r2SCAN+D3(BJ) gives Bi4Te5Se (R3m) (remark: doubtful: the cell and its end members may not have kept one structure) a mixing energy relative to Bi$_{2}$Te$_{3}$ and Bi$_{2}$Se$_{3}$ in the R-3m structure of 10.92 meV/atom.